We ran PBEsol on HSE06 geometries on B on Si's site next to N on O's site in α-quartz SiO2 (space group P3221) (charge +1, spin 1/2, about C1 symmetry, nucleus: O with 1 N at 1.33 Å and 1 Si at 1.75 Å, 1.33 Å from the atom with the most spin) and found that its isotropic ¹⁷O hyperfine coupling a is -20.2 MHz, its axial ¹⁷O hyperfine coupling b (A∥ = a + 2b) is -48.2 MHz, its quadrupole coupling eQVzz/h of ¹⁷O is -12.1 MHz and its net spin on the atom (in its Voronoi cell) is 0.276 electrons.